formula, system, method, remark, result
α-cristobalite SiO2(101) with a surface NH2 density of 4.9 nm⁻², "etch step (*O)SiF3 + HF(g) → *OH + SiF4(g) (HF breaking the last Si-O back bond; once the site has reacted with 2 HF), 1.63 nm² surface cell", rev-vdW-DF2//r2SCAN+rVV10, "r2SCAN+rVV10 missed its lab check on barriers; the surface is metastable, as it has a lower form", activation energy E_a with respect to the adsorbed reactant state 1.10 eV; transition state energy E_TS referenced to the free reactants 0.34 eV; activation energy of the reverse reaction starting from the adsorbed products 0.61 eV
"Si(100)-(2×1), with one I on each dimer atom", "etch step (*Si)2(*SiI)SiI + H2O(g) → (*Si)2SiI(OH) + *SiHI (H2O breaking the Si-Si dimer bond), 1.18 nm² cell", HSE06-D3(BJ)//r2SCAN+rVV10, r2SCAN+rVV10 missed its lab check on barriers; a higher saddle may lie on the way; a lower path may exist; includes the strain of a crowded layer, activation energy E_a with respect to the adsorbed reactant state 2.38 eV; transition state energy E_TS referenced to the free reactants 2.19 eV; reverse activation barrier 1.48 eV